Calculated properties

Si-terminated IrSi(011) with one Ir atom 3.5 Å below the surface replaced by Zr, c > a > b cell setting by rev-vdW-DF2 (remark: a whole plane shifted sideways, so it may depend on the slab's size) => height h of Zr above the top atoms of the bare surface -3.28 Å, off-site relaxation distance of zirconium 0.32 Å, nearest Zr–Si separation 2.65 Å, nearest Zr–Ir separation 2.70 Å, AIM atomic charge q_Zr 1.52 e, largest atomic displacement in the host lattice 0.50 Å
zirconium replacing one molybdenum atom 1.2 Å beneath the silicon-terminated (10-11) face of hexagonal MoSi2 by rev-vdW-DF2 => height h of Zr above the top atoms of the bare surface -0.86 Å, off-site relaxation distance of zirconium 0.35 Å, nearest Zr–Si separation 2.64 Å, nearest Zr–Mo separation 3.26 Å, AIM atomic charge q_Zr 1.28 e, largest atomic displacement in the host lattice 0.26 Å